Within MS-B86bl, Hg2MgSe5Zn2 in I-4m2, #119 is found to have a m_e* of 0.07 m_e.

Within HSE06 hybrid DFT, Ag6Al in C2/m, #12 is found to have an electronic density of states near the Fermi level (within about 0.2 eV) of 0.241 states/eV per atom.

Pb substituting for Ga in GaIrSc in Pnma, #62 (1 of 8 replaced) was studied in r2SCAN+SOC, where its electronic density of states near the Fermi level (within about 0.4 eV) equals 0.487 states/eV per atom.

Within HISS+SOC, the (010) surface of In2GaAl2As5 in Imm2 (8.3 Å film) is found to have an electron affinity (EA) of 3.84 eV.

A sheet of ZrTeHI in R3m (1 layer) was studied in HISS, where its computed minimum vertical band gap equals 2.652 eV and its hole eff. mass (directional harmonic avg.) equals 0.588 m_e.

Neutral Nb on the Ta site (next to 8 Ta) in NbTa8 in I4/mmm, #139 (Nb-rich limit, 27-atom supercell) was studied in HSE06 hybrid DFT (remark: doubtful: it includes the strain energy of another functional's geometry), where its E_f equals -0.03 eV.

The (001) surface of Ca3MgIn in Cmcm (10.9 Å film) was studied in DFT-LDA, where its electronic density of states near the Fermi level (within about 0.2 eV) equals 0.730 states/eV per atom.

BiCa2Pd2 in P4/mbm, #127 was studied in r2SCAN meta-GGA, where its unit cell dimension a equals 7.846 angstrom, its c-axis lattice parameter equals 3.738 angstrom, its mass per unit volume equals 7.245 g/cm3, its ⟨d_NN⟩ equals 2.905 angstrom and its shortest interatomic contact equals 2.796 angstrom.

Within PET-OMAD-S (machine-learned potential), Ga substituting for Zn in antiperovskite CNi3Zn (1 of 8 replaced) is found to have an energy of substitution of -0.22 eV.

Within r2SCAN meta-GGA, Pt5Se3S in P1 is found to have a computed bandgap energy of 0.00 eV.

Within HSE06 hybrid DFT, a (010) film of La5RuSn2 (about 12 Å thick (on the ordered crystal's own axes), with Lu for the outermost La) is found to have a computed bandgap energy of 0.00 eV.

BNi2 in Fm-3m, #225 was studied in PET-OMat-S (machine-learned potential), where its arithmetic mean of the Voigt and Reuss shear moduli equals 66.20 GPa, its Hill-averaged Young's modulus equals 180.9 GPa, its elastic stiffness c11 equals 479.7 GPa, its elastic stiffness c12 equals 97.72 GPa, its elastic stiffness c44 equals 26.35 GPa and its Poisson's ratio (Voigt–Reuss–Hill average) equals 0.366.

Ag substituting for Au in AuZr in P4/nmm, #129 (1 of 16 replaced) was studied in r2SCAN meta-GGA, where its energy of substitution equals 0.90 eV.

AsIn4S4Sb3Sn4 in R3m, #160 was studied in DFT (PBEsol), where its V/N equals 28.9 Å³ per atom.

Within optB88-vdW, Re substituting for W in AlMo2W in P4_2/mmc, #131 (1 of 8 replaced) (remark: doubtful: it includes the strain energy of another functional's geometry) is found to have an energy of substitution of -0.20 eV.

Within DFT (PBEsol), the (100) surface of BCu2Se3 in Cmc2_1, #36 (16.4 Å thick film) is found to have a work function φ of 5.33 eV.

Within WC, Ge2InLa6 in P-62m, #189 is found to have a computed bandgap energy of 0.00 eV.

Within r2SCAN meta-GGA, the (110) surface of As3Ga2In in C222_1, #20 (11.0 Å thick film) is found to have a valence band maximum below the vacuum level of 4.78 eV.

A two-dimensional crystal of PtSe4Ti in C2/m, #12 (1-layer) was studied in rVV10, where its computed minimum vertical band gap equals 0.786 eV.

Within HISS, the (11-20) surface of InNiO3 in R3c, #161 (7.8 Å thick film) (remark: doubtful: it includes the strain energy of another functional's geometry) is found to have an E_surf of 1.01 J m-2.

Li substituting for Fe in NaFeH3 in P63/mmc (1 in 6) was studied in r2SCAN meta-GGA, where its unit cell dimension a equals 5.109 angstrom, its c-axis lattice parameter equals 4.626 angstrom, its mean dopant–neighbour distance over the 6 closest atoms equals 1.942 angstrom and its volume change per atom equals 3.050 %.

A neutral vacant O site (site 5 of 6) in FeInO6Zn3 in R3m, #160 (supercell of 33 atoms) was studied in HSE06 hybrid DFT (remark: not the ground state), where its electronic density of states near the Fermi level (within about 0.4 eV) equals 0.040 states/eV per atom, its spin polarisation of the electronic states near the Fermi level equals -15.38 %, its net spin magnetization integrated over the cell equals 15 Bohr magnetons and its largest atomic spin magnetic moment equals 4.066 Bohr magnetons.

Within DFT (PBEsol), Cd substituting for Y (next to 1 Sn and 5 Te) in SnTe4Y4 in C2/m, #12 (8.33% Cd doping) is found to have an electronic density of states near the Fermi level (within about 0.4 eV) of 0.219 states/eV per atom.

The (001) surface of YRuO3 in Pnma (5.1 Å film) was studied in DFT (PBEsol), where its electronic density of states near the Fermi level (within about 0.2 eV) equals 0.642 states/eV per atom, its spin polarisation of the electronic states near the Fermi level equals 7.36 % and its largest atomic spin magnetic moment equals 1.531 Bohr magnetons.

Within DFT (PBEsol), the (11-20) surface of S2SmTl in R-3m, #166 (4.1 Å thick film) is found to have a work function φ of 4.66 eV.

Cl4Cs2I2Ir in I4/mmm, #139 was studied in r2SCAN meta-GGA, where its V/N equals 33.4 Å³ per atom.

Zn substituting for Mn (next to 4 Co and 4 Mn) in AlCoMn2 in F-43m, #216 (1 of 16 replaced) was studied in HSE06 hybrid DFT (remark: doubtful: the moment doesn't fit the electron count, so bands are partly filled on this k-mesh), where its computed occupied-unoccupied gap equals 0.000 eV, its net spin magnetization integrated over the cell equals 64 Bohr magnetons and its largest atomic spin magnetic moment equals 3.798 Bohr magnetons.

Sc substituting for Ti in Si3TiWZr3 in P-6c2, #188 (1 of 4 replaced) was studied in HSE06 hybrid DFT, where its electronic density of states near the Fermi level (within about 0.4 eV) equals 0.446 states/eV per atom.

Ir5Zr in P2/m, #10 was studied in r2SCAN meta-GGA, where its electronic density of states near the Fermi level (within about 0.4 eV) equals 0.794 states/eV per atom, its arithmetic mean of the Voigt and Reuss shear moduli equals 175.6 GPa, its Hill-averaged Young's modulus equals 442.9 GPa, its Poisson's ratio (Voigt–Reuss–Hill average) equals 0.261, its polycrystalline longitudinal elastic wave velocity v_l equals 5.309 km s⁻¹ and its transverse wave speed c_T in a polycrystalline solid equals 3.019 km s⁻¹.

In4PSb3 in P-43m, #215 was studied in DFT (PBEsol), where its polycrystalline longitudinal elastic wave velocity v_l equals 3.717 km s⁻¹, its transverse wave speed c_T in a polycrystalline solid equals 1.982 km s⁻¹ and its θ_D from elastic constants equals 207.2 K.

SnGe2Te6 in C2/c was studied in r2SCAN meta-GGA, where its ΔE_f equals -0.03 eV/atom.

Within HSE06 hybrid DFT, K2TeI4 in I4/mmm is found to have a computed maximum bandgap in the neighbourhood of the Fermi energy of 2.316 eV and a computed occupied-unoccupied gap of 2.316 eV.